First-principles data

r²SCAN run on Mg on the Si sublattice at the (131) twin in C54 TiSi2, 2.74 solute atoms per nm², with a the shortest axis and c the longest finished: shortest Mg-Si distance = 2.57 Å, shortest Mg-Ti distance = 2.79 Å, Bader charge of the Mg solute = 1.57 e, expansion normal to the boundary, relative to the clean one = 0.18 Å